Simulation summary

Task: estimate the DFT-r2SCAN result for a Zn atom (bonded to 4 O; 3.97 Å from the defect) at an O vacancy holding two H (charge +2; as one H on metal and a hydroxyl; the missing O was bonded to 2 Ga and 1 Zn; nearest metals Zn at 1.7 Å, Ga at 1.8 Å, Ga at 3.0 Å, Ga at 3.1 Å and Ga at 3.6 Å) in amorphous gallium zinc oxide with an atomic Ga:Zn ratio of 1:1 (remark: such values missed their lab check; a learned potential made the glass; includes a lasting rearrangement of the glass).
Answer: nuclear quadrupole coupling constant C_Q of ⁶⁷Zn 15.3 MHz and electric field gradient asymmetry parameter 0.87

Q: What does LAK on r2SCAN geometries give for a Zn atom (bonded to 4 O at 1.91 to 2.11 Å) in amorphous indium gallium zinc oxide with an atomic ratio of In:Ga:Zn = 1:4:1 (pristine, quenched model 8) (remark: such values missed their lab check; a learned potential made the glass)?
A: The nuclear quadrupole coupling constant C_Q of ⁶⁷Zn is -24.2 MHz.

Q: What does LAK on r2SCAN geometries give for a Zn atom (bonded to 4 O; 1.91 Å from the defect) at an O vacancy (charge 0; the missing O was bonded to 1 In and 3 Zn; nearest metals Zn at 1.9 Å, In at 2.2 Å, Zn at 2.3 Å, Zn at 2.3 Å and In at 3.3 Å) in amorphous indium zinc oxide with an atomic In:Zn ratio of 2:1 (remark: such values missed their lab check; a learned potential made the glass; includes a lasting rearrangement of the glass)?
A: The nuclear quadrupole coupling constant C_Q of ⁶⁷Zn is 20.1 MHz.

Task: estimate the LAK on r2SCAN geometries result for a Zn atom (neighbours O at 1.88, 1.89 and 1.91 Å; nearest metal Ga at 3.20 Å; 2.55 Å from the defect) at an O vacancy (charge +2; the missing O was bonded to 1 Ga and 3 Zn; nearest metals Zn at 2.3 Å, Zn at 2.4 Å, Zn at 2.6 Å, Ga at 3.0 Å and Zn at 3.4 Å) in amorphous indium gallium zinc oxide with an atomic ratio of In:Ga:Zn = 2:1:3 (remark: such values missed their lab check; a learned potential made the glass).
Answer: nuclear quadrupole coupling constant C_Q of ⁶⁷Zn 51.4 MHz and electric field gradient asymmetry parameter 0.28

Q: What does DFT-r2SCAN give for a Zn atom (bonded to 4 O; 2.98 Å from the defect) at an O vacancy with one H 2.7 Å away (charge -1; as H on metal; the missing O was bonded to 1 In, 1 Ga and 1 Zn; the metals nearest to the vacant site are In at 1.3 Å, Ga at 1.6 Å, Zn at 2.7 Å, In at 3.1 Å and Ga at 3.4 Å) in amorphous InGaZnO4 (cooled at 270 K/ps) (remark: such values missed their lab check; a learned potential made the glass; metals trap two of the electrons, and in HSE06 such forms are almost never as stable as charge +1)?
A: The nuclear quadrupole coupling constant C_Q of ⁶⁷Zn is -23.3 MHz and the electric field gradient asymmetry parameter is 0.49.

Task: estimate the HSE06 on r2SCAN geometries result for a Zn atom (with a share of the trapped electrons; neighbours O at 1.90, 1.97 and 2.03 Å; nearest metal Ga at 2.46 Å; 1.51 Å from the defect) at an O vacancy (charge 0; the missing O was bonded to 2 Ga and 1 Zn; nearest metals Zn at 1.5 Å, Ga at 1.6 Å, Ga at 1.8 Å, Ga at 3.1 Å and Ga at 3.3 Å) in amorphous gallium zinc oxide with an atomic Ga:Zn ratio of 2:1 (remark: such values missed their lab check; a learned potential made the glass; the sign means little, as η is near 1).
Answer: nuclear quadrupole coupling constant C_Q of ⁶⁷Zn 15.8 MHz and electric field gradient asymmetry parameter 0.98

Q: What does DFT-r2SCAN give for a Zn atom (bonded to 4 O; 2.86 Å from the defect) at an O vacancy (charge +2; the missing O was bonded to 1 Ga and 3 Zn; nearest metals Zn at 2.1 Å, Ga at 2.3 Å, Zn at 2.5 Å, Zn at 2.7 Å and Zn at 2.9 Å) in amorphous gallium zinc oxide with an atomic Ga:Zn ratio of 1:2 (remark: such values missed their lab check; a learned potential made the glass; includes a lasting rearrangement of the glass)?
A: The nuclear quadrupole coupling constant C_Q of ⁶⁷Zn is -20.1 MHz and the electric field gradient asymmetry parameter is 0.54.

Q: What does LAK on r2SCAN geometries give for a Zn atom (bonded to 4 O; 2.64 Å from the defect) at interstitial H (charge -1; as a hydroxyl; nearest metals Zn at 2.5 Å, Zn at 2.6 Å, Zn at 2.7 Å, Zn at 2.7 Å and Zn at 2.8 Å) in amorphous indium zinc oxide with an atomic In:Zn ratio of 1:3 (remark: such values missed their lab check; a learned potential made the glass; it may ionize in a larger cell; metals trap two of the electrons, and in HSE06 such forms are almost never as stable as charge +1; includes a lasting rearrangement of the glass)?
A: The nuclear quadrupole coupling constant C_Q of ⁶⁷Zn is 15.1 MHz.

Q: What does DFT-r2SCAN give for a Zn atom (bonded to 4 O; to 3 O without the defect; 3.70 Å from the defect) at an O vacancy holding two H (charge +2; as one H on metal and a hydroxyl; the missing O was bonded to 2 In and 1 Zn; nearest metals Zn at 1.9 Å, In at 2.0 Å, In at 2.0 Å, In at 3.2 Å and Zn at 3.9 Å) in amorphous indium zinc oxide with an atomic In:Zn ratio of 1:2 (remark: such values missed their lab check; a learned potential made the glass)?
A: The nuclear quadrupole coupling constant C_Q of ⁶⁷Zn is 42.7 MHz and the electric field gradient asymmetry parameter is 0.09.

Task: estimate the DFT-r2SCAN result for a Zn atom (bonded to 4 O; 2.60 Å from the defect) at an O vacancy with one H 4.2 Å away (charge +1; as H on metal; the missing O was bonded to 3 In and 1 Zn; the metals nearest to the vacant site are In at 2.0 Å, In at 2.3 Å, In at 2.5 Å, Zn at 2.6 Å and Zn at 2.6 Å) in amorphous indium zinc oxide with an atomic In:Zn ratio of 1:1 (remark: such values missed their lab check; a learned potential made the glass; the sign means little, as η is near 1).
Answer: nuclear quadrupole coupling constant C_Q of ⁶⁷Zn -18.2 MHz and electric field gradient asymmetry parameter 0.97

Task: estimate the HSE06 on r2SCAN geometries result for a Zn atom (bonded to 4 O; to 5 O without the defect; 3.40 Å from the defect) at interstitial H (charge -1; as H on metal; nearest metals Zn at 1.6 Å, Zn at 1.8 Å, Zn at 2.2 Å, Zn at 3.3 Å and Zn at 3.3 Å) in amorphous indium zinc oxide with an atomic In:Zn ratio of 1:5 (remark: such values missed their lab check; a learned potential made the glass; usually not the lowest form at this charge; includes a lasting rearrangement of the glass).
Answer: nuclear quadrupole coupling constant C_Q of ⁶⁷Zn -18.8 MHz

Q: What does LAK on r2SCAN geometries give for a Zn atom (bonded to 4 O; 3.67 Å from the defect) at interstitial H (charge +1; as a hydroxyl; nearest metals Zn at 2.3 Å, Zn at 2.4 Å, Ga at 2.8 Å, Zn at 3.1 Å and Ga at 3.2 Å) in amorphous indium gallium zinc oxide with an atomic ratio of In:Ga:Zn = 1:1:2 (remark: such values missed their lab check; a learned potential made the glass)?
A: The nuclear quadrupole coupling constant C_Q of ⁶⁷Zn is 30.7 MHz.

Task: estimate the LAK on r2SCAN geometries result for a Zn atom (bonded to 4 O; 3.84 Å from the defect) at an O vacancy holding one H (charge -1; as H on metal; the missing O was bonded to 2 Ga and 1 Zn; nearest metals Ga at 1.6 Å, Zn at 2.0 Å, Ga at 2.9 Å, Zn at 3.0 Å and Zn at 3.3 Å) in amorphous gallium zinc oxide with an atomic Ga:Zn ratio of 1:5 (remark: such values missed their lab check; a learned potential made the glass; metals trap two of the electrons, and in HSE06 such forms are almost never as stable as charge +1).
Answer: nuclear quadrupole coupling constant C_Q of ⁶⁷Zn 27.4 MHz

Task: estimate the LAK on r2SCAN geometries result for a Zn atom (neighbours O at 1.95, 1.96 and 2.00 Å; H at 1.58 Å; nearest metal Zn at 2.81 Å; 1.58 Å from the defect) at an O vacancy with one H 4.2 Å away (charge -1; as H on metal; the missing O was bonded to 4 Zn; the metals nearest to the vacant site are Zn at 1.5 Å, Zn at 1.7 Å, In at 2.1 Å, Zn at 2.7 Å and Zn at 3.3 Å) in amorphous indium gallium zinc oxide with an atomic ratio of In:Ga:Zn = 1:1:4 (remark: such values missed their lab check; a learned potential made the glass; it may ionize in a larger cell; metals trap two of the electrons, and in HSE06 such forms are almost never as stable as charge +1; the sign means little, as η is near 1).
Answer: nuclear quadrupole coupling constant C_Q of ⁶⁷Zn 14.5 MHz and electric field gradient asymmetry parameter 0.99

Q: What does LAK on r2SCAN geometries give for a Zn atom (bonded to 4 O at 1.91 to 2.15 Å) in amorphous indium zinc oxide with an atomic In:Zn ratio of 5:1 (pristine, quenched model 6) (remark: such values missed their lab check; a learned potential made the glass)?
A: The nuclear quadrupole coupling constant C_Q of ⁶⁷Zn is 21.8 MHz.

Q: What does HSE06 on r2SCAN geometries give for a Zn atom (neighbours O at 1.94, 2.01 and 2.10 Å; H at 1.58 Å; nearest metal Zn at 2.73 Å; 1.58 Å from the defect) at interstitial H (charge -1; as H on metal; nearest metals Zn at 1.6 Å, In at 2.6 Å, Zn at 2.7 Å, Ga at 3.1 Å and Zn at 3.1 Å) in amorphous indium gallium zinc oxide with an atomic ratio of In:Ga:Zn = 5:1:6 (remark: such values missed their lab check; a learned potential made the glass; usually not the lowest form at this charge; includes a lasting rearrangement of the glass)?
A: The nuclear quadrupole coupling constant C_Q of ⁶⁷Zn is -24.9 MHz and the electric field gradient asymmetry parameter is 0.75.

Q: What does LAK on r2SCAN geometries give for a Zn atom (bonded to 4 O at 1.93 to 2.11 Å) in amorphous indium gallium zinc oxide with an atomic ratio of In:Ga:Zn = 1:3:6 (pristine, quenched model 8) (remark: such values missed their lab check; a learned potential made the glass)?
A: The nuclear quadrupole coupling constant C_Q of ⁶⁷Zn is -24.1 MHz.

Task: estimate the DFT-r2SCAN result for a Zn atom (bonded to 5 O; 4.00 Å from the defect) at an O vacancy (charge 0; the missing O was bonded to 2 Ga and 2 Zn; nearest metals Ga at 1.3 Å, Zn at 1.8 Å, Zn at 2.0 Å, Ga at 2.4 Å and Ga at 3.2 Å) in amorphous In-Ga-Zn oxide (In:Ga:Zn = 1:2:1) (remark: such values missed their lab check; a learned potential made the glass; includes a lasting rearrangement of the glass).
Answer: nuclear quadrupole coupling constant C_Q of ⁶⁷Zn 7.9 MHz and electric field gradient asymmetry parameter 0.79

Q: What does r2SCAN with semicore states give for a Zn atom (bonded to 5 O at 1.97 to 2.27 Å) in amorphous indium gallium zinc oxide with an atomic ratio of In:Ga:Zn = 4:1:1 (pristine, quenched model 7) (remark: such values missed their lab check; a learned potential made the glass)?
A: The nuclear quadrupole coupling constant C_Q of ⁶⁷Zn is -17.7 MHz.

Q: What does DFT-r2SCAN give for a Zn atom (bonded to 5 O; 3.49 Å from the defect) at an O vacancy (charge 0; the missing O was bonded to 3 In and 1 Zn; nearest metals In at 1.9 Å, Zn at 1.9 Å, In at 2.1 Å, In at 3.2 Å and Zn at 3.5 Å) in amorphous indium gallium zinc oxide with an atomic ratio of In:Ga:Zn = 3:2:1 (remark: such values missed their lab check; a learned potential made the glass; it may ionize in a larger cell)?
A: The nuclear quadrupole coupling constant C_Q of ⁶⁷Zn is 15.2 MHz and the electric field gradient asymmetry parameter is 0.89.

Q: What does DFT-r2SCAN give for a Zn atom (bonded to 5 O; 2.48 Å from the defect) at interstitial H (charge -1; as a hydroxyl; nearest metals In at 2.3 Å, Zn at 2.5 Å, In at 2.5 Å, In at 2.7 Å and Zn at 3.0 Å) in amorphous In-Ga-Zn oxide (In:Ga:Zn = 5:1:3) (remark: such values missed their lab check; a learned potential made the glass; metals trap two of the electrons, and in HSE06 such forms are almost never as stable as charge +1; includes a lasting rearrangement of the glass)?
A: The nuclear quadrupole coupling constant C_Q of ⁶⁷Zn is -23.7 MHz and the electric field gradient asymmetry parameter is 0.23.